Simulation summary

amorphous Ga-Zn oxide (Ga:Zn = 2:1), O atom (bonded to 3 Ga; 3.53 Å from the defect) at an O vacancy holding one H (charge +1; as H on metal; the missing O was bonded to 3 Ga; nearest metals Ga at 1.6 Å, Ga at 2.2 Å, Ga at 2.7 Å, Zn at 3.2 Å and Ga at 3.5 Å); r²SCAN (remark: not checked against measurements; a learned potential made the glass; without the cell's charged background, about 0.2 eV higher per unit of positive charge; with the core hole its sign may differ); initial-state O 1s binding energy relative to the average for oxygen in the defect-free film: 0.31 eV; defect-induced initial-state shift in the O 1s binding energy of the same atom: -0.11 eV
initially clean Cu(110) surface with Br at a coverage of 11.2 × 10¹⁴ cm⁻², recoil ejection of Br from the surface, outermost surface Br, 2-fold coordinated to Cu, kicked straight out along the normal, lateral cell area 0.72 nm², 0 K; r2SCAN molecular dynamics (remark: not checked against measurements); estimated residual outward kinetic energy of Br after escape, for a recoil energy of 4.446 eV: 0.12 eV; estimated residual outward kinetic energy of Br after escape, for a recoil energy of 5.486 eV: 1.36 eV
amorphous oxide of Ga and Zn in the atomic ratio 5:1, Ga atom (bonded to 4 O; 3.06 Å from the defect) at interstitial H (charge +1; as a hydroxyl; nearest metals Ga at 2.5 Å, Ga at 2.6 Å, Ga at 3.1 Å, Ga at 3.4 Å and Ga at 3.5 Å); r²SCAN (remark: not checked against measurements; a learned potential made the glass; without the cell's charged background, about 0.2 eV higher per unit of positive charge; with the core hole its sign may differ); initial-state Ga 1s binding energy relative to the average for gallium in the defect-free film: 0.17 eV; defect-induced initial-state shift in the Ga 1s binding energy of the same atom: 0.11 eV
bare Si(100), with buckled dimers (p(2×2)), Cl atom (bonded to Mo) of intact adsorbed MoO2Cl2, coverage 0.85 per nm²; r2SCAN ΔSCF on r2SCAN+rVV10 geometries (remark: its lab check passed, but had no case like this; at best metastable, as a reacted form is lower; less sure, as electrons probably drifted into a level that the hole pulls down); binding energy E<sub>b</sub> of the chlorine 2p3/2 level with respect to the vacuum level of the surface without adsorbates (calibrated to one measured line): 204.00 eV
sandwich of non-crystalline Al<sub>2</sub>O<sub>3</sub> between TaN(001) slabs (oxygen content raised by 4.8 atoms per nm²), O atom (bonded to 3 Al at 1.80 to 1.82 Å; 5.2 Å from the defect's centre; 3.8 Å into the amorphous Al2O3 from the electrode's outer plane) at an O vacancy (2.0 Å into the amorphous Al2O3 from the electrode's outer plane) in a stack; PBEsol ΔSCF on r2SCAN geometries (remark: atoms' shifts narrowly missed their lab check; one small model of the interface; the stack has a lower, rebuilt form; includes a wider rearrangement of the stack; the shift's zero is unsure by a few tenths of an eV); O 1s core-level shift relative to the mean binding energy 3 to 5.5 Å from the metal in defect-free amorphous Al<sub>2</sub>O<sub>3</sub>: 0.34 eV; O 1s initial-state BE shift relative to the average for atoms between 3 and 5.5 Å from the metal in pristine amorphous Al<sub>2</sub>O<sub>3</sub>: 0.36 eV; O 1s final-state shift relative to the mean line of defect-free amorphous Al<sub>2</sub>O<sub>3</sub> between 3 and 5.5 Å from the metal: -0.02 eV
the reactant complex of the gas-phase ligand exchange ReF6 + Zn(C2H5)2 → Re(C2H5)F5 + Zn(C2H5)F, doublet; ωB97X-D3(BJ); length of the Re–F bond that is cleaved in the reaction: 1.85 angstrom; Mayer bond order of the Re–F bond broken in the reaction: 1.00; length of the Zn–C bond that is cleaved in the reaction: 1.96 angstrom; Mayer bond order of the Zn–C bond broken in the reaction: 0.97; rhenium–carbon distance for the bond that the reaction forms: 4.27 angstrom; MBO(Re–C) for the bond formed during the reaction: 0.00
amorphous 1:3:2 indium-gallium-zinc oxide, In atom (with a share of the trapped electrons; neighbours O at 2.12, 2.15, 2.21 and 2.23 Å; nearest metal In at 2.74 Å; 3.24 Å from the defect) at interstitial H (charge -1; as a hydroxyl; nearest metals Ga at 2.3 Å, Zn at 2.5 Å, Zn at 3.0 Å, In at 3.2 Å and Zn at 3.4 Å); HSE06 on r2SCAN geometries (remark: such values missed their lab check, which had only other elements; a learned potential made the glass; metals trap two of the electrons, and in HSE06 such forms are almost never as stable as charge +1; the sign means little, as η is near 1); ¹¹⁵In nuclear quadrupole coupling constant (C_Q): -121 MHz; η<sub>Q</sub>: 0.90
O vacancy close to the GaN(1-100)/SiO<sub>2</sub> interface, in a-SiO<sub>2</sub>, 4.5 Å from interface 1, site bonded to 2 Si, E<sub>F</sub> at the GaN VBM, referenced to molecular O<sub>2</sub>; HISS (remark: one site in one model; not converged with the cell's size; not checked against measurements); E<sub>f</sub> (q = +2): 3.26 eV
SiH2(NEt2)2 adsorbed on bare Pt(111), not dissociated, surface concentration 0.60E14 cm-2; vdW-DF2 (remark: the same calculation in r2SCAN+rVV10 missed its lab check; at best metastable, as a reacted form is lower in r2SCAN+rVV10); adsorbate binding energy E<sub>b</sub> (more negative = stronger binding): -1.04 eV
conversion of adsorbed Rh(acac)3 into adsorbed Rh(acac)2 plus adsorbed acac on Rh(111) covered beforehand with 5.7 CO per nm², 1.57 nm² cell, acac: acetylacetonate; rev-vdW-DF2 (remark: this method missed its lab check on clean surfaces' barriers; the saddle has no imaginary mode on a rigid slab; DFT didn't follow the whole path; the clean surface's value is doubtful); change in apparent activation energy relative to the clean surface, both measured from the gas phase: 0.59 eV
an NbOI2-type monolayer of NbOFCl (Cl and F on alternate bridges, with the metals paired across Cl), uniform polarization reversal at fixed lattice; GGA-PBEsol (remark: not checked against measurements); polarization reversal barrier: 9.94 meV per 8-atom cell
bare hexagonal La<sub>2</sub>O<sub>3</sub>(0001) surface, Si atom (in ClH2Si; bonded to 2 H and Cl, and to O of the surface) of reacted SiH2Cl2 (split into ClH2Si (on La and O) and Cl (on La)), surface concentration Γ = 0.83 nm⁻²; HSE06 ΔSCF on r2SCAN+rVV10 geometries (remark: its lab check passed, but had no case like this; other products may be lower; a little less sure, as it converged slowly); binding energy E<sub>b</sub> of the silicon 2p3/2 level with respect to the vacuum level of the surface without adsorbates (calibrated to one measured line): 106.56 eV
K interstitial in a-Ta<sub>3</sub>N<sub>5</sub>, electron chemical potential at midgap; PBEsol on r2SCAN geometries (remark: not checked against measurements; a learned potential made the glass); stable charge state q: 1 e
In diffusion along the coincidence interface of Cu(111) with N-terminated WC-type TaN(0001), matched at 4:3 surface cells, rotated by 30°, TaN strained by -0.6% and -0.6%; r²SCAN (remark: this method missed its lab check; an idealized interface); ΔE<sub>seg</sub> (reference: most stable solute site in bulk Cu, negative = segregation favored): 0.01 eV
amorphous 2:3:1 indium-gallium-zinc oxide, O atom (bonded to 2 In and 2 Ga; 2.85 Å from the defect) at an O vacancy (charge 0; the missing O was bonded to 1 In and 2 Ga; nearest metals Ga at 1.6 Å, Ga at 1.6 Å, In at 2.3 Å, Ga at 3.5 Å and Ga at 3.8 Å); r²SCAN (remark: such values missed their lab check; a learned potential made the glass); ¹⁷O quadrupolar coupling constant C_Q: -3.81 MHz; η<sub>Q</sub>: 0.84
amorphous HfO2 between TaN(001) electrodes with 4.8 more O per nm², Ta atom (bonded to 1 H at 1.75 Å and 5 N at 2.13 to 2.34 Å; bonded to the added H; 4.5 Å into the electrode from the electrode's other outer plane) at interstitial H (3.2 Å into the electrode from the electrode's outer plane) in a stack; PBEsol ΔSCF on r2SCAN geometries (remark: atoms' shifts narrowly missed their lab check; one small model of the interface; the stack has a lower, rebuilt form); Ta 4f chemical shift relative to the same atom in the absence of the defect: -0.23 eV; initial-state contribution to the Ta 4f core-level shift relative to the same atom without the defect: -0.31 eV; screening part of the defect-induced Ta 4f core-level shift (same atom, with vs. without the defect): 0.08 eV
polar o-Hf<sub>0.5</sub>Zr<sub>0.5</sub>O<sub>2</sub> with 12.5% of the cations replaced by Al and 3.12% of the O sites left vacant as compensation, polar-phase (111) in-plane lattice, ε<sub>∥</sub> = 0%, this phase in its lowest-energy epitaxial orientation, single quasirandom Hf<sub>14</sub>Zr<sub>14</sub>Al<sub>4</sub>O<sub>62</sub> supercell; r2SCAN+rVV10 (remark: not checked against measurements; the polar phase is strongly distorted; a more distorted form of the stress-free polar phase is lower; the best-oriented polar phase is strongly distorted); total energy relative to the ferroelectric orthorhombic (Pca2_1) film: 0.0 meV per formula unit
polar o-phase (Pca21) ZrO<sub>2</sub> (101) film with 8 layers of metal ions and vacuum on both sides, c as the polar axis, uptake of 1 HF per surface in a 37 Å² cell; one-shot HSE06 on r2SCAN+rVV10 orbitals and geometries (remark: not checked against measurements; it may have no barrier to the lower form; sensitive to the arrangement of H; only metastable; the k-mesh can miss a band edge); ionization energy at the positive polar face: 6.54 eV; ionisation energy at the polarisation's negative face: 8.49 eV; EA (positive polar face): 2.18 eV; E<sub>vac</sub> − E<sub>CBM</sub> at the negative polar face: 4.13 eV; theoretical bandgap energy (counting any surface states): 4.36 eV
gaseous AsH(OiPr)2, name: diisopropoxyarsine; G0W0@ωB97X-D3(BJ)//ωB97X-D3(BJ); binding energy of occupied level 13, counted from the highest, with levels of like energy grouped: 15.5 eV; binding energy of occupied level 14, counted from the highest, with levels of like energy grouped: 15.9 eV; binding energy of occupied level 15, counted from the highest, with levels of like energy grouped: 16.7 eV; binding energy of occupied level 16, counted from the highest, with levels of like energy grouped: 18.7 eV; binding energy of occupied level 17, counted from the highest, with levels of like energy grouped: 19.4 eV
amorphous 4:1:1 indium-gallium-zinc oxide, In atom (bonded to 6 O; to 5 O without the defect; 3.00 Å from the defect) at an O vacancy (charge +2; the missing O was bonded to 3 In; nearest metals In at 2.3 Å, In at 2.5 Å, In at 2.8 Å, In at 3.0 Å and In at 3.1 Å); r²SCAN (remark: not checked against measurements; a learned potential made the glass; without the cell's charged background, about 0.2 eV higher per unit of positive charge; with the core hole its sign may differ); initial-state In 1s binding energy relative to the average for indium in the defect-free film: 0.32 eV; defect-induced initial-state shift in the In 1s binding energy of the same atom: 0.26 eV
bare α-quartz SiO2(0001), closed by siloxane bridges, O atom (bonded to C and Al, and to Si of the surface) of intact adsorbed AlMe2(OiPr), coverage 0.70 per nm²; HSE06 ΔSCF on r2SCAN+rVV10 geometries (remark: its lab check passed, but had no case like this); binding energy E<sub>b</sub> of the oxygen 1s level with respect to the vacuum level of the surface without adsorbates (calibrated to one measured line): 537.94 eV; ΔE<sub>B</sub>(O 1s) relative to the substrate line: -0.36 eV
diamond-cubic germanium, complex formed by interstitial H and a substitutional Sn atom, at the measured lattice, charge 0, spin 1/2, about C3v symmetry, nucleus: Ge with 4 Ge at 2.45 to 2.46 Å, 9.14 Å from the atom with the most spin, mean of 3 alike; PBEsol on HSE06 geometries (remark: this charge is never the stable one; not a gapped ground state in this method; sensitive to the k-mesh); spin density integrated over the atom's Voronoi cell: 0.006 electrons
the reaction Al(CH3)3* + RuCl4* → Al(CH3)3Cl* + RuCl3* on Al/Ru-terminated RuAl(110); RPBE//rev-vdW-DF2 (remark: this method puts whole depositions too far uphill); ΔE of reaction with adsorbates at infinite separation: 1.22 eV
tetragonal (P42/nmc) HfO2 with Al on 3.12% of the cation sites and H on 1.56% of the anion sites, stress-free, one quasi-random Hf31AlO63H cell; r2SCAN+rVV10 (remark: the tetragonal cell is distorted, and is tetragonal only on average); ρ: 10.282 g/cc; effective polar optical phonon frequency: 259 cm^-1
wurtzite gallium nitride (space group No. 186), complex formed by N-site O and Ga-site Fe, charge 0, spin 2, about Cs symmetry, nucleus: Ga with 4 N at 1.92 to 1.96 Å, 3.09 Å from the atom with the most spin, mean of 2 alike; r2SCAN on HSE06 geometries; ⁶⁹Ga quadrupole coupling constant: -5.97 MHz; spin density integrated over the atom's Voronoi cell: 0.008 electrons
slab of Al<sub>0.25</sub>Ga<sub>0.75</sub>N with Si<sub>3</sub>N<sub>4</sub>-covered polar faces, Ga atom (bonded to 4 N at 1.94 to 1.96 Å; 4.3 Å from the defect's centre; 5.9 Å into the Al0.25Ga0.75N from the interface at the metal face (0001) of Al0.25Ga0.75N) at interstitial H (charge +1; 3.9 Å into the Al0.25Ga0.75N from the interface at the metal face (0001) of Al0.25Ga0.75N) in a stack; r2SCAN ΔSCF on HSE06 geometries (remark: atoms' shifts narrowly missed their lab check; one small model of the interface); Ga 2p chemical shift relative to the same atom in the absence of the defect: 0.27 eV
β-Ga2O3 (C2/m) with Re on 4.17% of the Ga sites (1.6×10²¹ cm⁻³), periodic array of neutral dopants, site beside 6 O, at the undoped r2SCAN lattice, site symmetry m, no spin-orbit coupling; TASK on r2SCAN geometries (remark: not checked against measurements; dopant states pin the Fermi level, so the carrier count is an estimate); rhenium character of the conduction band edge: 22 %; CB edge exchange splitting (minority spin minus majority spin): -0.053 eV
a 4-atom Zn cluster on hydroxylated monoclinic HfO2(-111), with 2.3 terminal OH and 2.3 bridging OH per nm², lowest form found, unreacted with the surface; GGA-PBEsol (remark: the same calculation in r2SCAN+rVV10 missed its lab check); energy released per atom when isolated adatoms aggregate into the cluster (positive if exothermic): 0.26 eV; detachment energy of one atom to an isolated adatom: 0.72 eV; formation energy per metal atom (reference: bulk metal): 1.00 eV; per-atom atomisation energy of the adsorbed cluster into gas-phase atoms, leaving the clean slab: 0.58 eV; energy cost of dividing into two surface-bound clusters with 2 and 2 atoms: 0.80 eV
Os2Al3 (space group I4/mmm), free-standing 0.47 nm diameter [100] nanowire, 4 atoms per repeat, as Al2Os2; PBEsol on rescaled r2SCAN geometries (remark: not checked against measurements; the relaxation wasn't fully converged); E − E<sub>bulk</sub> per atom (0 K, μ of excess atoms set to that of metallic Os): 2.282 eV atom⁻¹; E<sub>excess</sub>/A<sub>nominal</sub> at 0 K (surplus atoms vs. metallic Os): 3.17 J/m²
a Si vacancy near the interface of Si2N2O on Si(001), 0.9 Å into the Si from interface 2, at a site bonded to 1 N + 1 O + 2 Si; HSE06 (remark: one site in one model; a broken-symmetry spin state); net spin moment of the cell at charge 0: 0.00 μ_B; min. O-Si distance across vacancy (charge state 0): 1.70 angstrom; largest Hirshfeld-projected spin on any one atom, an Si atom, charge state 0: 0.48 μ_B
Si–H bond-breaking reaction of the model silicon cluster SiH(SiH<sub>3</sub>)<sub>2</sub>-H with HF<sub>2</sub>⁻ in water, with 1 more explicit water and 1 M etchant, adduct-forming associative path; LC-ωPBE-D3(BJ)/SMD//B3LYP-D4 (remark: this method missed its lab check; rough, as its top isn't a saddle; with so few waters the barrier may be far off); activation free energy at 25 °C (largest rise from the reactants or any earlier minimum): 86.8 kJ mol⁻¹; base-10 logarithm of the per-bond Eyring rate in s⁻¹ at 25 °C and an etchant concentration of 1 mol L⁻¹: -2.4
SnS<sub>2</sub>(1L)/Ga<sub>2</sub>Se<sub>3</sub>(1L) stack (polar Ga<sub>2</sub>Se<sub>3</sub>, α-In<sub>2</sub>Se<sub>3</sub> prototype), 1×1 on 1×1 unit cells, mismatch taken up by the polar layer, its dipole directed away from SnS<sub>2</sub>, which is on the side with sixfold coordination; rev-vdW-DF2 (remark: not checked against measurements); V(top vacuum) − V(bottom vacuum): -1.266 V